Within r²SCAN, NaGeSbO$_{5}$ (Pna2$_{1}$, no. 33) is found to have a heat of formation of -1.8 eV atom⁻¹.

Within r²SCAN, LaFe$_{2}$Al$_{10}$ (Cmcm, no. 63) is found to have a heat of formation of -0.3 eV atom⁻¹.